Simulation summary

Q: What does GGA-PBEsol give for MoCrW2O12 [Amm2] (remark: doubtful: the cell and its end members may not have kept one structure)?
A: The energy of mixing from WMoO6 and WCrO6 in the Pmm2 structure is 10.12 meV/atom.